Sr<sub>2</sub>NbWO<sub>5</sub>N (Pmmm, #47), wavelength: 633, thickness: 10 by r2SCAN, for the best-conducting or the mean polarisation => ħω_p of the lowest plasmon (most conductive polarisation or polarisation average) 2.27 eV
Ba<sub>7</sub>Sn<sub>4</sub>Sb<sub>3</sub>O<sub>21</sub> (R-3m, #166) by r2SCAN+rVV10, for the best-conducting or the mean polarisation => ħω_p of the lowest plasmon (most conductive polarisation or polarisation average) 1.73 eV
CaMoO3 (Pnma) by r2SCAN, for the best-conducting or the mean polarisation => ħω_p of the lowest plasmon (most conductive polarisation or polarisation average) 2.31 eV
TaWSe (P4/nmm) by r2SCAN, for the best-conducting or the mean polarisation (remark: above a zero of ε1 at 2.38 eV that is too damped to count) => ħω_p of the lowest plasmon (most conductive polarisation or polarisation average) 23.04 eV
In<sub>5</sub>GaSn (Pbcm, #57) by r2SCAN, for the best-conducting or the mean polarisation => ħω_p of the lowest plasmon (most conductive polarisation or polarisation average) 11.67 eV
In3S4 (Fd-3m) by r2SCAN, for the best-conducting or the mean polarisation => ħω_p of the lowest plasmon (most conductive polarisation or polarisation average) 1.42 eV
Hf<sub>3</sub>C<sub>2</sub>Cl<sub>2</sub> (R-3m, #166) by r2SCAN, for the best-conducting or the mean polarisation (remark: above a zero of ε1 at 1.97 eV that is too damped to count) => ħω_p of the lowest plasmon (most conductive polarisation or polarisation average) 11.66 eV
LiCu<sub>2</sub>GaS<sub>4</sub> (I-4, #82) by r2SCAN, for the best-conducting or the mean polarisation => ħω_p of the lowest plasmon (most conductive polarisation or polarisation average) 1.93 eV
Sr2Ti2O5 (P42/mmc), wavelength: 633, thickness: 10 by r2SCAN, for the best-conducting or the mean polarisation => ħω_p of the lowest plasmon (most conductive polarisation or polarisation average) 1.78 eV
La<sub>12</sub>Rh<sub>6</sub>Bi (Im-3, #204) by r2SCAN, for the best-conducting or the mean polarisation (remark: above a zero of ε1 at 0.38 eV that is too damped to count) => ħω_p of the lowest plasmon (most conductive polarisation or polarisation average) 10.71 eV
W<sub>5</sub>O<sub>14</sub> (Cmmm, #65) by r2SCAN, for the best-conducting or the mean polarisation => ħω_p of the lowest plasmon (most conductive polarisation or polarisation average) 1.91 eV
AlReO4 (I-4m2) by r2SCAN, for the best-conducting or the mean polarisation => ħω_p of the lowest plasmon (most conductive polarisation or polarisation average) 2.31 eV
CaMgCoH6 (P4/nmm) by r2SCAN, for the best-conducting or the mean polarisation (remark: above a zero of ε1 at 0.38 eV that is too damped to count) => ħω_p of the lowest plasmon (most conductive polarisation or polarisation average) 15.88 eV
Ba<sub>6</sub>SrBi<sub>3</sub>F<sub>8</sub> (P4/mmm, #123), wavelength: 633, thickness: 10 by PBEsol, for the best-conducting or the mean polarisation => ħω_p of the lowest plasmon (most conductive polarisation or polarisation average) 1.97 eV, threshold energy for interband transitions to give ε″ = 1 (most conductive or averaged polarisation) 3.09 eV
YCCl (C2/m, #12) by r2SCAN, for the best-conducting or the mean polarisation => ħω_p of the lowest plasmon (most conductive polarisation or polarisation average) 2.56 eV
Sr7LaTa6V2O24 (R32), wavelength: 555, thickness: 200 by r2SCAN, for the best-conducting or the mean polarisation => ħω_p of the lowest plasmon (most conductive polarisation or polarisation average) 0.70 eV
CaTm5MgS8 (Immm) by r2SCAN, for the best-conducting or the mean polarisation => ħω_p of the lowest plasmon (most conductive polarisation or polarisation average) 1.95 eV
SmRhIn (P-62m, #189) by r2SCAN, for the best-conducting or the mean polarisation (remark: above a zero of ε1 at 1.46 eV that is too damped to count) => ħω_p of the lowest plasmon (most conductive polarisation or polarisation average) 13.00 eV
Na8CaPd (Cmcm) by r2SCAN, for the best-conducting or the mean polarisation => ħω_p of the lowest plasmon (most conductive polarisation or polarisation average) 6.54 eV
GaS<sub>2</sub> (R3m, #160), wavelength: 633, thickness: 10 by r2SCAN, for the best-conducting or the mean polarisation => ħω_p of the lowest plasmon (most conductive polarisation or polarisation average) 0.98 eV
LuCu (Pnma, #62) by r2SCAN+rVV10, for the best-conducting or the mean polarisation (remark: above a zero of ε1 at 3.77 eV that is too damped to count) => ħω_p of the lowest plasmon (most conductive polarisation or polarisation average) 13.92 eV
Ca<sub>2</sub>TiTa<sub>2</sub>N<sub>5</sub> (R3m, #160) by r2SCAN, for the best-conducting or the mean polarisation => ħω_p of the lowest plasmon (most conductive polarisation or polarisation average) 2.38 eV
Na<sub>4</sub>Cu<sub>2</sub>GeSbS<sub>2</sub> (I4/mmm, #139) by r2SCAN, for the best-conducting or the mean polarisation (remark: above a zero of ε1 at 2.92 eV that is too damped to count) => ħω_p of the lowest plasmon (most conductive polarisation or polarisation average) 14.07 eV
ScTiN<sub>2</sub> (R-3m, #166) by r2SCAN+rVV10, for the best-conducting or the mean polarisation => ħω_p of the lowest plasmon (most conductive polarisation or polarisation average) 1.99 eV